First-principles data

Calculations on Sr5P2O2 (P4/mmm) with r²SCAN yield an energy of formation of -1.91 eV per atom.